(H3O)NaH3IO6 (R3): theory against experiment

### Density
| source | value | notes |
|---|---|---|
| r²SCAN+rVV10 | 3.25 g/cm³ | calculated |
| experiment | 3.22 g/cm³ | - |
| experiment | 3.219 g/cm³ | trigonal |